Calculated properties

NaBO2 (I-42d) by rSCAN (remark: doubtful: it includes the strain energy of another functional's geometry) => formation energy -2.42 eV/atom; vs lab value: NaBO2 (R-3c): formation enthalpy = -977 kJ/mol (298 K)
BaSe2S (No. 9) by PBEsol+SOC (remark: doubtful: it includes the strain energy of another functional's geometry) => formation energy -0.99 eV/atom
Ba2SrNBi (No. 123) by optPBE-vdW => formation energy -0.92 eV/atom
Nb3TiC2N2 (No. 25) by PET-OMat-S (machine-learned potential) => formation energy -0.90 eV/atom
Hf2ZrWN4 (Pmm2) by PET-MAD-S 1.6 (machine-learned potential) => formation energy -1.49 eV/atom
BaIn2 (Imma) by DFT (r2SCAN) => formation energy -0.65 eV/atom
titanium tantalum aluminum carbide TiTaAlC (No. 186) by PET-OMat-S (machine-learned potential) => formation energy -0.68 eV/atom
SiS2F5 (C2/m) by DFT (LDA) => formation energy -2.26 eV/atom
Al5PBi2Sb2 (Imm2) by DFT (PBEsol) => formation energy -0.06 eV/atom
La2Ti2GeO9 (C2/m) by MACE-MPA-0 (machine-learned potential) => formation energy -3.15 eV/atom
cadmium titanium oxide Cd2TiO4 (No. 12) by MACE-MPA-0+D3(BJ) (machine-learned potential) => formation energy -2.01 eV/atom
titanium molybdenum nitride Ti3MoN4 (No. 187) by DFT (r2SCAN) => formation energy -1.40 eV/atom
ZnSnAsSb (No. 160) by DFT (r2SCAN) => formation energy -0.15 eV/atom
hexagonal ZrO by BLYP => formation energy -2.78 eV/atom
ordered Zn0.4Cd0.6Te (No. 119) by DFT (PBEsol) => formation energy -0.38 eV/atom
Ti-Cu-Al compound TiCuAl6 (No. 123) by optB88-vdW (remark: doubtful: it includes the strain energy of another functional's geometry) => formation energy -0.17 eV/atom
calcium gold fluoride CaAuF5 (No. 2) by SevenNet-0 (machine-learned potential) => formation energy -2.25 eV/atom
cadmium indium sulfide CdIn2S4 (No. 87) by mBEEF => formation energy -0.62 eV/atom
hafnium zirconium vanadium nitride HfZr2VN4 (No. 156) by DFT (PBEsol) => formation energy -1.59 eV/atom
Cs3PS3 (No. 160) by DFT (PBEsol) => formation energy -0.99 eV/atom
Ca-Ag compound Ca3Ag2 (No. 164) by DFT (PBEsol) => formation energy -0.20 eV/atom
magnesium aluminum bismuth oxide Mg2AlBiO6 (No. 146) by r2SCAN+D3(BJ)-ATM (remark: doubtful: it includes the strain energy of another functional's geometry) => formation energy -2.39 eV/atom
MoSiSb (I4mm) by PET-OMAD-S (machine-learned potential) => formation energy -0.01 eV/atom
Ba2Cu (P-3m1) by PET-OMAD-S (machine-learned potential) => formation energy 0.12 eV/atom